| Crystal | System | Method | Remark | Result |
|---|---|---|---|---|
| the reaction BH2OC(CH3)(CHC(CH3)(O))* → BHOC(CH3)(CHC(CH3)(O))* + H* on Ru(10-15) | - | harmonic transition-state theory on optB88-vdW//rev-vdW-DF2 | the same calculation in rev-vdW-DF2 missed its lab check on barriers | lg(k<sub>fwd</sub>/s⁻¹) at 200 °C 12.8; lg(k<sub>fwd</sub>/s⁻¹) at 300 °C 13.0; lg(k<sub>fwd</sub>/s⁻¹) at 400 °C 13.0; log₁₀(k_−1/s⁻¹), reverse step, per site with θ = 1 for each reacting adsorbate, T = 300 °C 9.0; log10 of the reactive uptake coefficient per gas-surface collision at T = 300 °C 0.0 |
| loss of one H atom from adsorbed CHCHCHC to the surface, forming CHCHCC* and H*, on Si-terminated CoSi<sub>2</sub>(111) | - | harmonic transition-state theory on RPBE//rev-vdW-DF2 | - | lg(k<sub>fwd</sub>/s⁻¹) at 200 °C -1.9; lg(k<sub>fwd</sub>/s⁻¹) at 300 °C 0.8; lg(k<sub>fwd</sub>/s⁻¹) at 400 °C 2.7; log₁₀(k_−1/s⁻¹), reverse step, per site with θ = 1 for each reacting adsorbate, T = 300 °C 5.2 |
| Al–ligand bond cleavage in Al(N(CH<sub>3</sub>)<sub>2</sub>)* to give Al* + N(CH<sub>3</sub>)<sub>2</sub>* on Mo(111) | - | harmonic transition-state theory on rev-vdW-DF2 | this method missed its lab check on barriers | lg(k<sub>fwd</sub>/s⁻¹) at 200 °C 9.3; lg(k<sub>fwd</sub>/s⁻¹) at 300 °C 10.0; lg(k<sub>fwd</sub>/s⁻¹) at 400 °C 10.5; log₁₀(k_−1/s⁻¹), reverse step, per site with θ = 1 for each reacting adsorbate, T = 300 °C 9.0 |
| loss of one H atom from adsorbed CH<sub>3</sub>CHCH to the surface, forming CH<sub>2</sub>CHCH* and H*, on Si-terminated TaSi<sub>2</sub>(10-12) | - | harmonic transition-state theory on rev-vdW-DF2 | this method missed its lab check on barriers | lg(k<sub>fwd</sub>/s⁻¹) at 200 °C -0.2; lg(k<sub>fwd</sub>/s⁻¹) at 300 °C 2.0; lg(k<sub>fwd</sub>/s⁻¹) at 400 °C 3.5; log₁₀(k_−1/s⁻¹), reverse step, per site with θ = 1 for each reacting adsorbate, T = 300 °C 2.0 |
| the reaction CH3CCHCCH2* → CH3CCHCCH* + H* on Al/Co-terminated CoAl(110) | - | harmonic transition-state theory on rev-vdW-DF2 | this method missed its lab check on barriers | lg(k<sub>fwd</sub>/s⁻¹) at 200 °C 12.2; lg(k<sub>fwd</sub>/s⁻¹) at 300 °C 12.4; lg(k<sub>fwd</sub>/s⁻¹) at 400 °C 12.5; log₁₀(k_−1/s⁻¹), reverse step, per site with θ = 1 for each reacting adsorbate, T = 300 °C 5.2 |
| the reaction Al(Me-amd)I* → Al(Me-amd)* + I* on Al-terminated θ-CuAl2(001) | Me-amd: N,N'-dimethylacetamidinate | harmonic transition-state theory on rev-vdW-DF2 | this method missed its lab check on barriers | lg(k<sub>fwd</sub>/s⁻¹) at 200 °C 8.3; lg(k<sub>fwd</sub>/s⁻¹) at 300 °C 9.1; lg(k<sub>fwd</sub>/s⁻¹) at 400 °C 9.7; log₁₀(k_−1/s⁻¹), reverse step, per site with θ = 1 for each reacting adsorbate, T = 300 °C 10.9 |
| the reaction IrH(CO)2* → IrH(CO)* + CO* on Ir(111) | - | harmonic transition-state theory on optB88-vdW//rev-vdW-DF2 | the same calculation in rev-vdW-DF2 missed its lab check on barriers | lg(k<sub>fwd</sub>/s⁻¹) at 200 °C 10.0; lg(k<sub>fwd</sub>/s⁻¹) at 300 °C 10.5; lg(k<sub>fwd</sub>/s⁻¹) at 400 °C 10.8; log₁₀(k_−1/s⁻¹), reverse step, per site with θ = 1 for each reacting adsorbate, T = 300 °C 9.3 |
| reaction SiCl* → Cl* + Si* on Si-terminated C49-TiSi2(021) (axes a < c < b) | - | harmonic transition-state theory on r2SCAN+rVV10//rev-vdW-DF2 | the same calculation in rev-vdW-DF2 missed its lab check on barriers | lg(k<sub>fwd</sub>/s⁻¹) at 200 °C 3.9; lg(k<sub>fwd</sub>/s⁻¹) at 300 °C 5.4; lg(k<sub>fwd</sub>/s⁻¹) at 400 °C 6.4; log₁₀(k_−1/s⁻¹), reverse step, per site with θ = 1 for each reacting adsorbate, T = 300 °C 3.6 |
| CH<sub>3</sub>C(CH)(CH<sub>3</sub>)NH<sub>2</sub>* → CH<sub>3</sub>C(C)(CH<sub>3</sub>)NH<sub>2</sub>* + H* on Co(0001) | - | harmonic transition-state theory on r2SCAN+rVV10//rev-vdW-DF2 | the same calculation in rev-vdW-DF2 missed its lab check on barriers | lg(k<sub>fwd</sub>/s⁻¹) at 200 °C 8.8; lg(k<sub>fwd</sub>/s⁻¹) at 300 °C 9.6; lg(k<sub>fwd</sub>/s⁻¹) at 400 °C 10.2; log₁₀(k_−1/s⁻¹), reverse step, per site with θ = 1 for each reacting adsorbate, T = 300 °C 7.8 |
| the reaction CH3C(CH2)CH2* → tmm* + H* on N-terminated ε-TaN(10-11) | tmm: trimethylenemethane | harmonic transition-state theory on r2SCAN+rVV10//rev-vdW-DF2 | the same calculation in rev-vdW-DF2 missed its lab check on barriers | lg(k<sub>fwd</sub>/s⁻¹) at 200 °C 6.9; lg(k<sub>fwd</sub>/s⁻¹) at 300 °C 8.0; lg(k<sub>fwd</sub>/s⁻¹) at 400 °C 8.8; log₁₀(k_−1/s⁻¹), reverse step, per site with θ = 1 for each reacting adsorbate, T = 300 °C -0.5 |
| surface reaction NH(ads) → H(ads) + N(ads) on Rh(211) | - | harmonic transition-state theory on RPBE//rev-vdW-DF2 | - | lg(k<sub>fwd</sub>/s⁻¹) at 200 °C 3.1; lg(k<sub>fwd</sub>/s⁻¹) at 300 °C 4.9; lg(k<sub>fwd</sub>/s⁻¹) at 400 °C 6.2; log₁₀(k_−1/s⁻¹), reverse step, per site with θ = 1 for each reacting adsorbate, T = 300 °C 2.8 |
| reaction of adsorbed NH<sub>3</sub> with adsorbed Br to give adsorbed NH<sub>2</sub> and adsorbed HBr on Al-terminated γ-TiAl(110) | - | harmonic transition-state theory on RPBE//rev-vdW-DF2 | a lower minimum lies just before the saddle | log10(k<sub>f</sub>/s⁻¹) at 200 °C, per site at unit coverages -2.8; log10(k<sub>f</sub>/s⁻¹) at 300 °C, per site at unit coverages -0.2; log10(k<sub>f</sub>/s⁻¹) at 400 °C, per site at unit coverages 1.6 |
| the reaction Al(CH3)3* → Al(CH3)2* + CH3* on Al/Ni-terminated NiAl(110) precovered with 1.2 acac per nm² | 1.64 nm² cell, acac: acetylacetonate | harmonic transition-state theory on rev-vdW-DF2 | this method missed its lab check on clean surfaces' barriers; may be too fast, as any rise to the separated fragments isn't counted | lg(k<sub>fwd</sub>/s⁻¹) at 200 °C 12.1; lg(k<sub>fwd</sub>/s⁻¹) at 300 °C 12.3; lg(k<sub>fwd</sub>/s⁻¹) at 400 °C 12.5; log10 of the probability of reaction per impinging gas molecule at 300 °C, provided the layer does not block it 0.0 |
| SiH<sub>3</sub>CH<sub>3</sub>* → SiH<sub>2</sub>CH<sub>3</sub>* + H* step on the Ni-terminated δ-Ni<sub>2</sub>Si(100) slab (axes b < a < c) | - | harmonic transition-state theory on r2SCAN+rVV10//rev-vdW-DF2 | the same calculation in rev-vdW-DF2 missed its lab check on barriers; it probably has a faster way to split | lg(k<sub>fwd</sub>/s⁻¹) at 200 °C 11.2; lg(k<sub>fwd</sub>/s⁻¹) at 300 °C 11.6; lg(k<sub>fwd</sub>/s⁻¹) at 400 °C 11.8; log₁₀(k_−1/s⁻¹), reverse step, per site with θ = 1 for each reacting adsorbate, T = 300 °C 6.5; log10 of the reactive uptake coefficient per gas-surface collision at T = 300 °C 0.0 |
| loss of one O atom from adsorbed CO<sub>2</sub> to the surface, forming CO* and O*, on Al-terminated Al<sub>3</sub>Ta(110) | - | harmonic transition-state theory on rev-vdW-DF2 | this method missed its lab check on barriers; the saddle has no imaginary mode on a rigid slab | lg(k<sub>fwd</sub>/s⁻¹) at 200 °C 11.4; lg(k<sub>fwd</sub>/s⁻¹) at 300 °C 11.6; lg(k<sub>fwd</sub>/s⁻¹) at 400 °C 11.8; log10 of the reactive uptake coefficient per gas-surface collision at T = 300 °C 0.0 |
| elementary step Ti(CH3)I3* + * → TiI3* + CH3* on Al-terminated Al3Ti(110) | - | harmonic transition-state theory on RPBE//rev-vdW-DF2 | - | lg(k<sub>fwd</sub>/s⁻¹) at 200 °C 10.6; lg(k<sub>fwd</sub>/s⁻¹) at 300 °C 11.1; lg(k<sub>fwd</sub>/s⁻¹) at 400 °C 11.5; log₁₀(k_−1/s⁻¹), reverse step, per site with θ = 1 for each reacting adsorbate, T = 300 °C 8.2 |